Computed values

Sc₂C (space group P3̄m1) (nonmagnetic calculation) was studied in DFT (r2SCAN), where its volume equals 18.0 Å³ per atom.